barium rhenium oxide Ba$_{2}$ReO$_{4}$ (I4/mmm, No. 139)
functional: hybrid DFT (HSE06)
computed least direct gap: 2.68 eV
density: 8.04 g/cm³

cesium iron oxide Cs$_{6}$Fe$_{4}$O$_{9}$ (P1, No. 1)
functional: r2SCAN+rVV10
volume: 20.4 Å³ per atom

LaF (Fm-3m)
functional: DFT (PBE)
formation energy: -2.37 eV per atom

Ag$_{4}$P$_{2}$O$_{7}$ (C2, No. 5)
functional: DFT (r2SCAN)
net magnetic moment: 0.00 μB per atom

K-Au-Bi compound K$_{6}$Au$_{3}$Bi (Fm$\bar{3}$m, No. 225)
functional: DFT (r2SCAN)
density: 3.23 g/cm³
energy above competing phases: 303 meV/atom
cohesive energy: 1.85 eV/atom

Cs2ZrCl6 (Fm-3m)
functional: r2SCAN+rVV10
formation energy: -2.40 eV per atom
lab value: formation enthalpy -1992 kJ/mol (298 K)

Fe$_{2}$CoO$_{2}$F$_{4}$ (P2$_{1}$, No. 4)
functional: r2SCAN+U
density: 4.56 g/cm³
energy above competing phases: 19 meV/atom

Na3TeF (Pm-3m)
functional: DFT (PBE)
computed least direct gap: 2.36 eV

beryllium tungstate (I4$_{1}$/a, No. 88), spin-restricted
functional: DFT (r2SCAN)
formation energy: -2.37 eV per atom

potassium nickel fluoride K$_{2}$NiF$_{5}$ (P4/mmm, No. 123)
functional: hybrid DFT (HSE06)
volume: 16.7 Å³ per atom

zirconium chromium germanide ZrCrGe (Pnma, No. 62)
functional: DFT (PBE)
density: 7.14 g/cm³
energy above competing phases: 53 meV/atom
cohesive energy: 5.17 eV/atom
states at Fermi level: 0.67 per eV per atom

potassium hexaiodorhenate (P2$_{1}$/c, No. 14)
functional: DFT (PBE)
largest atomic moment: 2.02 μB
magnetisation: 0.00 T
lead of parallel spins over the best other order: -14 meV per magnetic atom